DFT results

## tetragonal BaEuI2F2 [P4mm]
r2SCAN+rVV10 results
sizes of spin moments (with spin-orbit coupling, Eu): 6.77 μB
net spin moment (with spin-orbit coupling): 6.98 μB per formula unit

## tetragonal Sr2Pt4Ga3Bi [P-4m2]
r²SCAN results
volume: 21.1 Å³/atom

## LiAgPu2Se4 [P2/m]
r²SCAN results
electron density of states mass: 11 m_e
effective density of conduction states at 300 K: 9.2e+20 per cm³
distance to the next conduction band of its spin: 0.00 eV
distance to the conduction bottom of the other spin: 1.41 eV
hole mass: 0.42 m_e
hole density of states mass: 0.66 m_e

## trigonal LuAg2ScO4 [P-3m1]
r2SCAN with spin–orbit coupling results
valence spin splitting: 0.00 meV
valence spin splitting coefficient α: 0.00 eV Å
conduction spin splitting: 0.00 meV
conduction spin splitting coefficient α: 0.00 eV Å